{"formula": "Nb_Hf point defect close to the interface of amorphous HfO2 on amorphous SiO2", "case": "0.2 Å from interface 2 in a-HfO2, coordinated by 7 O", "xc": "hybrid DFT (HSE06)", "remark": "one site in one model; this method missed its lab check", "isotropic HFCC (93Nb) of the atom with the largest spin population, charge state -4 [MHz]": -110.2}